{"formula": "LiCoMnO₃ (lithium cobalt manganese oxide)", "sg": "P1̄, no. 2", "xc": "PBE+U", "heat of formation [eV/atom]": -1.67}
{"formula": "ReMoS₂Se₂", "sg": "P3m1, no. 156", "xc": "PBE+D3(BJ)", "heat of formation [eV/atom]": -0.55}
{"formula": "Cs₄HFBr₂", "sg": "Cmmm, no. 65", "xc": "PBE0@PBE", "calculated min. direct gap [eV]": 5.123}
{"formula": "Sr₃GeSe₄", "sg": "Pm3̄m, no. 221", "xc": "PBEsol", "arithmetic mean of the Voigt and Reuss shear moduli [GPa]": 28.37, "E_VRH [GPa]": 71.14, "elastic constant C11 [GPa]": 115.3, "elastic constant C12 [GPa]": 14.64, "elastic constant C44 [GPa]": 18.95}
{"formula": "9R-barium germanate", "xc": "PBEsol", "E − E(P63/mmc) [meV/atom]": -25.05, "harmonic average of the effective mass of holes over crystal directions [m_e]": 1.610}
{"formula": "SnGeSi₄N₈", "sg": "Pm, no. 6", "case": "(001) plane strained biaxially by -3%", "xc": "GFN1-xTB (tight binding)", "volume [Å3/atom]": 11.3}
{"formula": "CaGe (calcium germanide)", "sg": "Cmcm, no. 63", "xc": "PBEsol", "volume [Å3/atom]": 24.0}
{"formula": "Al2NP", "sg": "R3m", "case": "-2% uniaxial strain along [1-100]", "xc": "PBEsol", "lattice parameter along the a axis [angstrom]": 3.403, "cell parameter along the c axis [angstrom]": 17.47, "ρ [g/cc]": 2.774, "average nearest-neighbour interatomic distance [angstrom]": 2.018, "minimum distance from P to its nearest neighbors [angstrom]": 2.246, "maximum first-shell P–neighbour separation r_max [angstrom]": 2.342}
{"formula": "K₂Zn₆O₇ (potassium zinc oxide)", "sg": "P4₂/mnm, no. 136", "case": "(100) plane strained biaxially by -1.5%", "xc": "LDA", "calculated E_gap [eV]": 0.75}
{"formula": "Cu2GaAlO4", "sg": "Pnnm", "case": "-4.5% biaxial strain in the (001) plane", "xc": "CHGNet 0.3.0 (machine-learned potential)", "volume [Å3/atom]": 10.3}
{"formula": "Na2Co2C2O7", "sg": "Cc", "xc": "PBE+U", "lattice parameter along the a axis [angstrom]": 4.989, "cell length b [angstrom]": 8.493, "cell parameter along the c axis [angstrom]": 15.96, "interaxial angle β in the conventional cell [deg]": 90.40}
{"formula": "TaPO", "sg": "C2/m, no. 12", "xc": "SevenNet-l3i5 (machine-learned potential)", "lowest q = 0 optical phonon frequency ν_opt (minus sign if imaginary) [cm-1]": 38.31}
{"formula": "LiZnF₃ (lithium zinc fluoride)", "sg": "Pm3̄m, no. 221", "xc": "LDA", "remark": "without LO-TO splitting", "ω_max(Γ) [cm-1]": 751}
{"formula": "Cd4S3Te", "sg": "P3m1", "case": "-2.4% biaxial strain in the (0001) plane", "xc": "r2SCAN", "remark": "doubtful: the gap is so narrow that the bands may be crossed or inverted", "calculated E_gap [eV]": 0.11}
{"formula": "CuAlNBr", "sg": "R3m, no. 160", "xc": "rev-vdW-DF2", "ρ [g/cc]": 4.516, "average nearest-neighbour interatomic distance [angstrom]": 2.057, "lattice parameter along the a axis [angstrom]": 3.486, "cell parameter along the c axis [angstrom]": 19.33, "mean Cu-site bond distance (CN = 3) [angstrom]": 2.013}
{"formula": "Li₂PdO₂ (lithium palladium oxide)", "sg": "C2/c, no. 15", "xc": "MACE-MPA-0 (machine-learned potential)", "heat of formation [eV/atom]": -1.19}